First-principles data

With r2SCAN+D3(BJ)-ATM, we obtain for the (11-20) face of Cu<sub>6</sub>Al [R-3m] (5.2 Å film) a mean density of states in a window of roughly ±0.2 eV centred on E<sub>F</sub> of 0.368 states/eV per atom.

Calculations on TaRh<sub>2</sub> [Cmcm] with DFT (r2SCAN) yield a mean density of states in a window of roughly ±0.2 eV centred on E<sub>F</sub> of 0.619 states/eV per atom.

With r2SCAN+D3(BJ), we obtain for a sheet of Mo2VS3Se3 [Cm] (2 layers) a mean density of states in a window of roughly ±0.2 eV centred on E<sub>F</sub> of 0.402 states/eV per atom.

Calculations on the (100) surface of LaCu3P2 [C2/m] (6.6 Å film) with hybrid DFT (HSE06) yield a mean density of states in a window of roughly ±0.2 eV centred on E<sub>F</sub> of 0.252 states/eV per atom.

Calculations on the (110) face of CoCuInBi [Pmc2<sub>1</sub>] (6.4 Å film) with DFT (r2SCAN) yield a mean density of states in a window of roughly ±0.2 eV centred on E<sub>F</sub> of 0.471 states/eV per atom, a spin polarization near E<sub>F</sub> of -23.78 % and a max. atomic spin moment m<sub>s</sub> of 1.518 Bohr magnetons.

With r2SCAN+SOC, we obtain for the (010) surface of Ta2WMo2 [Fmm2] (6.8 Å film) a mean density of states in a window of roughly ±0.2 eV centred on E<sub>F</sub> of 0.931 states/eV per atom.

With mBEEF, we obtain for a freestanding sheet of SnMoSe<sub>4</sub> [Cm] (1 layer) a mean density of states in a window of roughly ±0.2 eV centred on E<sub>F</sub> of 0.334 states/eV per atom.

With WC, we obtain for WMo<sub>9</sub> [P4/mmm] (remark: doubtful) a mean density of states in a window of roughly ±0.2 eV centred on E<sub>F</sub> of 0.617 states/eV per atom.

With DFT (r2SCAN), we obtain for the (110) face of ScAuAg [I4mm] (12.4 Å film) a mean density of states in a window of roughly ±0.2 eV centred on E<sub>F</sub> of 0.511 states/eV per atom.

With BEEF-vdW, we obtain for the (10-10) face of HfCu<sub>2</sub>Al [P6<sub>3</sub>/mmc] (3.6 Å film) a mean density of states in a window of roughly ±0.2 eV centred on E<sub>F</sub> of 0.867 states/eV per atom.

Calculations on the (10-10) face of La<sub>2</sub>Cu<sub>6</sub>P<sub>3</sub> [P-62m] (6.2 Å film) with hybrid DFT (HSE06) yield a mean density of states in a window of roughly ±0.2 eV centred on E<sub>F</sub> of 0.249 states/eV per atom.

Calculations on a (100) thin film of Pd<sub>2</sub>Zn<sub>5</sub> (about 13 Å thick, with Mg for the outermost Zn) with GAM yield a mean density of states in a window of roughly ±0.2 eV centred on E<sub>F</sub> of 0.379 states/eV per atom.

With HISS, we obtain for the (110) face of Mg<sub>2</sub>Rh [Cmcm] (12.4 Å film) a mean density of states in a window of roughly ±0.2 eV centred on E<sub>F</sub> of 0.262 states/eV per atom.

With BEEF-vdW, we obtain for the (101) face of Ba<sub>5</sub>CaMg<sub>4</sub> [P4/mmm] (8.4 Å film) (remark: doubtful) a mean density of states in a window of roughly ±0.2 eV centred on E<sub>F</sub> of 1.325 states/eV per atom.

Calculations on a (110) film of TiRuIrAl (about 11 Å thick, with In for the outermost Al) with DFT (r2SCAN) yield a mean density of states in a window of roughly ±0.2 eV centred on E<sub>F</sub> of 0.496 states/eV per atom.

Calculations on the (001) face of Au<sub>2</sub>Al [Pnma] (13.3 Å film) with hybrid DFT (HSE06) yield a mean density of states in a window of roughly ±0.2 eV centred on E<sub>F</sub> of 0.268 states/eV per atom.

Calculations on the (110) surface of Zr2TiCu [P4/mmm] (6.5 Å film) with MS-PBEl yield a mean density of states in a window of roughly ±0.2 eV centred on E<sub>F</sub> of 1.424 states/eV per atom.

With hybrid DFT (HSE06), we obtain for a (110) thin film of MnAu<sub>2</sub>Zn (about 9 Å thick, with Ag for the outermost Au) a mean density of states in a window of roughly ±0.2 eV centred on E<sub>F</sub> of 0.290 states/eV per atom and a max. atomic spin moment m<sub>s</sub> of 4.571 Bohr magnetons.

Calculations on the (100) face of ZrTi<sub>3</sub>N<sub>4</sub> [I4/mmm] (4.3 Å film) with DFT-LDA (remark: doubtful) yield a mean density of states in a window of roughly ±0.2 eV centred on E<sub>F</sub> of 0.495 states/eV per atom.

Calculations on InAlS<sub>2</sub> [I4/mcm] with OFR2 yield a mean density of states in a window of roughly ±0.2 eV centred on E<sub>F</sub> of 0.053 states/eV per atom.

Calculations on the (110) surface of SrMg3Cu [P21/m] (8.1 Å film) with r2SCAN+rVV10 yield a mean density of states in a window of roughly ±0.2 eV centred on E<sub>F</sub> of 0.585 states/eV per atom.

Calculations on the (001) face of MgIr<sub>2</sub>O<sub>6</sub> [P4<sub>2</sub>/mnm] (4.6 Å film) with DFT (r2SCAN) yield a mean density of states in a window of roughly ±0.2 eV centred on E<sub>F</sub> of 1.220 states/eV per atom.

With DFT (PBEsol), we obtain for the (001) face of B19 WIr [Pmma] (9.6 Å film) a mean density of states in a window of roughly ±0.2 eV centred on E<sub>F</sub> of 0.848 states/eV per atom.

Calculations on the (0001) face of Mg<sub>2</sub>Sc<sub>2</sub>Ag<sub>3</sub> [R-3m] (14.2 Å film) with DFT (r2SCAN) yield a mean density of states in a window of roughly ±0.2 eV centred on E<sub>F</sub> of 0.670 states/eV per atom.